Calculated properties

| crystal | symmetry | case | theory | remark | result |
|---|---|---|---|---|---|
| Tl2PbZrS4 | C2/c | - | r²SCAN+rVV10 | - | upper limit of the phonon spectrum 319 cm^-1; average phonon frequency ⟨ω⟩ 140 cm^-1; ΘD from the first moment of the phonon DOS 268 K; max. phononic bandgap width 0 cm^-1; zero-point energy correction 26.0 meV per atom; isochoric specific heat capacity (298 K) 0.227 J/g·K |
| YWN3 | No. 40 | electrons in the conduction band | r²SCAN+SOC | - | (PF/τ)_max (300 K) 7.6 ×10¹⁰ W/(m K² s); (PF/τ)_max (600 K) 14 ×10¹⁰ W/(m K² s); (PF/τ)_max (900 K) 20 ×10¹⁰ W/(m K² s) |
| Sc2VO4(AsO4) | I-4m2 | electrons | r²SCAN+SOC | - | Seebeck coefficient at 900 K and a carrier concentration of 1e+18 cm⁻³ -740 μV K⁻¹; Seebeck coefficient at 900 K and a carrier concentration of 1e+19 cm⁻³ -542 μV K⁻¹; Seebeck coefficient at 900 K and a carrier concentration of 1e+20 cm⁻³ -346 μV K⁻¹; Seebeck coefficient at 900 K and a carrier concentration of 1e+21 cm⁻³ -167 μV K⁻¹ |
| Ag2CuVTe4 | P-42m | - | r²SCAN and r²SCAN+rVV10 | - | high-frequency dielectric constant ε∞ 9.07; vibrational part of the static dielectric constant 0.97; refractive index 3.01; birefringence Δn 0.191; normal-incidence reflectivity from ε∞ 0.251; optical polarizability 40.5 Å³ per formula unit |
| MnOF3 | No. 15 | - | r²SCAN+U+rVV10 | has imaginary modes | frequency of the most unstable phonon mode -70 cm^-1 |
| ilmenite-type ZnSnO3 | No. 148 | holes in the valence band | r²SCAN+SOC | - | (PF/τ)_max (300 K) 32 ×10¹⁰ W/(m K² s); (PF/τ)_max (600 K) 42 ×10¹⁰ W/(m K² s); (PF/τ)_max (900 K) 43 ×10¹⁰ W/(m K² s) |
| Cu2TiF8 | No. 12 | - | r²SCAN and HSE06 | - | centre of the most intense infrared absorption band 524 cm^-1; highest infrared intensity among the vibrational modes 1415 km/mol; sum of IR intensities 4542 km/mol; wavenumber of the highest-lying longitudinal polar phonon 722 cm^-1 |
| Tl2HgSiSe4 | No. 121 | - | r²SCAN+rVV10 and r²SCAN | signs depend on the cell's orientation | piezoelectric coefficient d14 47.2 pC/N; piezoelectric coefficient d36 39.9 pC/N |
| Cs2HfF6 | No. 164 | - | r2SCAN | without LO-TO splitting | highest Γ-point phonon frequency 581 cm^-1 |
| YCuS2 | No. 62 | electrons in the conduction band | r²SCAN+SOC | - | (PF/τ)_max (300 K) 16 ×10¹⁰ W/(m K² s); (PF/τ)_max (600 K) 36 ×10¹⁰ W/(m K² s); (PF/τ)_max (900 K) 60 ×10¹⁰ W/(m K² s) |
| Ca2BiF | No. 14 | - | HSE06 | - | high-frequency dielectric constant ε∞ 7.50; refractive index 2.74; birefringence Δn 0.160; normal-incidence reflectivity from ε∞ 0.216; optical polarizability 16.9 Å³ per formula unit |
| LaSnSbO6 | P312 | electrons | r²SCAN+SOC | - | (PF/τ)_max (300 K) 2.8 ×10¹⁰ W/(m K² s); (PF/τ)_max (600 K) 7.6 ×10¹⁰ W/(m K² s); (PF/τ)_max (900 K) 13 ×10¹⁰ W/(m K² s) |